At the RPBE on rescaled r²SCAN geometries level, a freestanding 0.69 nm thick membrane with (100) surface orientation, made of niobium arsenide (I41md, tetragonal) (4 atomic planes, ordered array of 2.4 F adatoms per nm² on the upper surface, at 300 K, current flow in the [010] direction) (remark: not checked against measurements; a slightly lower magnetic state may exist) shows a ballistic conductance per unit width G/W of 3.09 G₀/nm, a conductance per unit cross-section in the ballistic limit of 0.343 ×10¹⁵ S/m², a bulk-normalized ballistic conductance per area of 6.41 and an electrical conductivity normalized to the bulk value for the same constant relaxation time of 2.96. At the harmonic transition-state theory on r²SCAN+rVV10//rev-vdW-DF2 level, the reaction Co(CH2CHCH2)(CO)3* → Co(CH2CHCH2)(CO)2* + CO* on Co/Si-terminated CoSi(100) precovered with 2.6 N(CH3)2 per nm² (1.56 nm² cell) (remark: the same calculation in rev-vdW-DF2 missed its lab check on clean surfaces' barriers; the slab's lower magnetic state isn't used; may be too fast, as any rise to the separated fragments isn't counted) shows a decadic logarithm of the reactive sticking coefficient at 300 °C in the absence of blocking by the layer of 0.0. At the r²SCAN ΔSCF on r²SCAN+rVV10 geometries level, an F atom (bonded to W; one of 6 alike) of intact adsorbed WF6 on (111) facet of MgO, hydroxylated to 13.1 bridging OH per nm² (θ = 1.09 nm⁻²) (remark: not checked against measurements; at best metastable, as a reacted form is lower; a bond of the surface opens; less sure, as electrons probably drifted into a level that the hole pulls down) shows an EB(F 1s) − EB(F 1s, F bonded to W in WF6 gas) of -6.15 eV and a core-hole screening part of the F 1s CLS relative to F bonded to W in an isolated WF6 molecule of -1.19 eV. At the LAK ΔSCF on r²SCAN geometries level, the nearest metal to an H on metal at an O vacancy holding two H (charge 0) in amorphous Ga-Zn mixed oxide with a molar Ga-to-Zn ratio of 1:2 (remark: not checked against measurements; a learned potential made the glass; some sites include a lasting rearrangement of the glass) shows a Ga 2p BE shift vs. the defect-free film's Ga mean (average of 7 Ga sites) of 0.05 eV, a ΔEB(Ga 2p) relative to the Ga average in the defect-free film (minimum of 7 Ga sites) of -0.22 eV, a Ga 2p core-level binding energy shift relative to the Ga average in the defect-free film (maximum over 7 sites where the atom is Ga) of 0.56 eV, a Ga 2p binding energy shift scatter (1σ, 7 sites where the selected atom is Ga) of 0.25 eV, a Zn 2p BE shift vs. the defect-free film's Zn mean (average of 7 Zn sites) of 0.15 eV and a ΔEB(Zn 2p) relative to the Zn average in the defect-free film (minimum of 7 Zn sites) of -0.44 eV. According to RPBE//rev-vdW-DF2, *WOI3 → *WI3 + *O over W(110) (remark: this method puts whole depositions too far uphill; a bond is so stretched that an adsorbate may be little more than its pieces) has a reaction energy relative to isolated adsorbed species, without coadsorbate interactions of -1.03 eV. According to harmonic transition-state theory on rev-vdW-DF2, the elementary step AlH2Br* → AlH2* + Br* on D0₂₃-type ZrAl3(110) with Al termination (remark: this method missed its lab check on barriers) has a log10 k_fwd (s⁻¹) at 200 °C of 10.6, a log10 k_fwd (s⁻¹) at 300 °C of 11.0, a log10 k_fwd (s⁻¹) at 400 °C of 11.3, a base-10 logarithm of the per-site reverse rate constant in s⁻¹ at 300 °C and unit coverages of 11.0 and a log₁₀ of the surface reaction probability per collision from the gas phase at 300 °C of 0.0. According to rev-vdW-DF2, the band of the antisymmetric Si-O stretch of OH bonded to Si (mixed with the bend of OH bonded to Si; 2 modes per cell) at the reacting site before the step O-H* + HfCl4 → O-HfCl3* + HCl on alpha-quartz SiO2(0001) carrying 9.7 geminal silanols per square nanometre (1.4 nm² per periodic cell) has a ⟨d⟩ of the stretching bonds of 1.637 Å. At the r²SCAN with HSE06 band edges + a hydrogenic model with r²SCAN's band mass level, a K(i) center in zinc blende aluminum phosphide (remark: a lower state may be missing) shows a charge-state transition level (+/0) referenced to the VBM of 2.23 eV and a charge-state transition level (+/0) under the CBM of 0.05 eV. At the RPBE//rev-vdW-DF2 level, dissociation of adsorbed C2H5 into C2H4* and H* on Si-terminated Mo5Si3(110) (remark: not checked against measurements) shows a reaction energy relative to isolated adsorbed species, without coadsorbate interactions of -0.24 eV. At the HISS level, amorphous In-Zn-O (In:Zn = 1:5) containing one interstitial O2 molecule (remark: a learned potential made the glass; not checked against measurements, and a related check on crystals missed) shows a standard deviation of the (0/-2) charge transition level across sites adjacent to voids of 0.26 eV and a standard deviation of the (0/-1) charge transition level across sites adjacent to voids of 0.29 eV. According to DFT (r2SCAN), diffusion of the pair of substitutional S and a vacancy on Si sites along the Σ11 (113)[1-10] symmetric tilt grain boundary in fluorite CoSi2 (remark: not checked against measurements) has a defect segregation energy with respect to bulk CoSi2 (negative = bound) of -1.52 eV. At the rev-vdW-DF2 level, the decomposition of HCHO* into CH2* and O* over Si/Ti-terminated TiSi2(131) in the C54 phase (lattice constants ordered a < b < c) (remark: this method missed its lab check) shows an activation barrier relative to the adsorbed reactant of 0.77 eV and a transition-state energy referenced to the vapour-phase reactant of -1.54 eV. At the DFT (r2SCAN) level, an O atom (bonded to 1 In, 1 Ga and 2 Zn; 2.60 Å from the defect) at an O vacancy holding one H (charge -1; as H on metal; the missing O was bonded to 1 In, 1 Ga and 2 Zn; nearest metals Ga at 1.7 Å, Zn at 1.9 Å, In at 2.1 Å, Zn at 2.2 Å and Zn at 3.4 Å) in a-InGaZnO4 model prepared by cooling at 270 K/ps (remark: not checked against measurements; a learned potential made the glass; metals trap two of the electrons, and in HSE06 such forms are almost never as stable as charge +1; without the cell's charged background, about 0.2 eV higher per unit of positive charge; with the core hole its sign may differ) shows an initial-state O 1s core-level binding energy shift relative to the O average in the defect-free film of 0.18 eV and an initial-state O 1s core-level binding energy shift relative to the same atom in the defect-free structure of -0.16 eV. At the r²SCAN+rVV10 level, hydroxylated α-Al2O3(1-102), with 4.1 terminal OH and 4.1 bridging OH per nm², after adsorbing 6.6 HCl per nm² (1.22 nm² slab cell) (remark: a rebuilt layer, which a real surface needn't reach; the starting surface has a lower form) shows a pre-modification mean Bader charge of surface Al that becomes bonded to 1 added Cl of 2.59 e, a mean QTAIM (Bader) atomic charge of surface Al in the modified surface, 1 added Cl attached of 2.58 e, a ⟨d(Al–O)⟩ of the intact back bonds before modification for surface Al bonded to 1 of the added Cl atoms of 1.889 Å and an avg. Al-O back bond length, modified surface, intact bonds, surface Al with 1 added Cl of 1.923 Å. According to ωB97X-D3(BJ), the transition state of the gas-phase protolysis Pt(CH3O)(CH3)(cod) + CH3OH → Pt(CH3O)2(cod) + CH4 (singlet path; cod: 1,5-cyclooctadiene) has a r_H–C (forming bond) of 1.38 Å and a Mayer bond order of the forming H-C bond of 0.48. According to hybrid DFT (HSE06), N(O)-Ge(Y) in cubic yttria (Ia-3, cubic) (charge +3, spin 1/2, on the Y site with 6 O at a mean 2.28 Å, about C1 symmetry, nucleus: O with 1 Ge at 1.94 Å and 3 Y at 2.34 to 2.40 Å, 2.87 Å from the atom with the most spin) has a PAW-sphere p spin population of the atom of 0.016 electrons. According to HSE06 on r²SCAN geometries, the O atom (of those within 4 Å) whose 1s level changes most at an O vacancy holding one H (charge +1) in amorphous Ga-Zn mixed oxide with a molar Ga-to-Zn ratio of 2:1 (remark: such values missed their lab check; a learned potential made the glass; some sites include a lasting rearrangement of the glass) has an absolute value of C_Q(¹⁷O), averaged over 25 sites of 5.14 MHz, a min abs(C_Q) of ¹⁷O over 25 sites of 2.53 MHz, an unsigned ¹⁷O QCC (C_Q), max. over 25 sites of 6.65 MHz, a site-to-site variation in the absolute ¹⁷O quadrupole coupling constant C_Q (1σ, 25 sites) of 1.16 MHz, an unsigned ¹⁷O QCC (C_Q), avg. of the 7 O(2 Ga, 1 Zn) sites of 5.60 MHz and an unsigned ¹⁷O QCC (C_Q), avg. of the 3 O(2 Ga, 2 Zn) sites of 2.87 MHz. According to ωB97M-V//ωB97X-D3(BJ), gaseous SbMe(tBu) (name: (tert-butyl)(methyl)antimony) (remark: not checked against measurements) has an electron affinity E(optimized neutral) − E(optimized anion) of 1.01 eV. According to DFT (r2SCAN), Ca on Zr's site next to Si on Zr's site in monoclinic ZrO2 (P21/c) (charge -2, C1 symmetry, local vibrational mode: the highest of 3, mainly a stretch of O-Si) has a modal KE fraction (O neighbour, 1.62 Å from defect Si) of 0.73, a mode kinetic energy fraction on the defect Si of 0.19 and a modal KE fraction (O neighbour, 1.67 Å from defect Si) of 0.03. At the DD-RSH-CAM level, a Cd(Al) center in ordered AlSb0.75As0.25 (P-43m, cubic) (ordered phase of the alloy) shows a shortest Cd–As separation, defect charge 0 of 2.62 Å, a Δr(Cd) from the lattice site, q = 0 of 0.13 Å, a shortest Cd–As separation, defect charge -1 of 2.65 Å and a Δr(Cd) from the lattice site, q = -1 of 0.03 Å. According to LDA on r²SCAN+rVV10 geometries, a free-standing 6-cation-layer film of BCT-ZnO (P42/mnm) with (100) faces (indexing cell 5.5 × 5.5 × 3.3 Å, surface cell 2×1, H2O coverage per face: 4 per 36 Å²) (remark: the same calculation in r2SCAN+rVV10 missed its lab check) has an E_surf (mean of both faces, relative to the crystal and free H2O at 0 K) of -1.5 J m-2 and an energy of adsorption on the initially bare film, per H2O (negative when energetically favoured) of -1.288 eV. According to RPBE on rescaled rev-vdW-DF2 geometries, O diffusion into the Si-terminated Mo3Si(110) surface (most weakly bound atom of a 10.3 atoms/nm² O adlayer (7 per cell), the rest remaining adsorbed, from its most stable subsurface site within 2.15 Å of the surface to its most stable site at a depth of 2.15–4.3 Å) (remark: not checked against measurements; metastable, as a structure with another adatom moved lies over 1 eV lower; not the effective barrier, as the route passes a lower minimum that would trap the atom) has an energy of the saddle point relative to the starting site, without zero-point energy of 1.47 eV. At the DFT (r2SCAN) level, an O atom (bonded to 3 In and 1 Zn at 1.98 to 2.41 Å) in amorphous In-Ga-Zn oxide (In:Ga:Zn = 5:1:3) (defect-free, quenched sample 5) (remark: such values missed their lab check; a learned potential made the glass) shows a nuclear quadrupole coupling constant C_Q of ¹⁷O of 2.53 MHz and an asymmetry parameter η of the electric field gradient tensor of 0.60. According to DFT (r2SCAN), P_C at the Si-core 90° Shockley partial in the basal plane of silicon carbide (P63mc, hexagonal) (4H polytype, Burgers vector 1/3⟨1-100⟩, line along ⟨11-20⟩, glide plane (0001), core structure: glide set, with the single-period reconstruction, one defect per 12.3 Å of line) (remark: this method missed its lab check in Si) has a binding energy to the dislocation (positive = attractive) at a Fermi level 0.51 eV above the VBM of 1.66 eV and a binding energy to the dislocation (positive = attractive) at a Fermi level 2.07 eV above the VBM of 1.66 eV.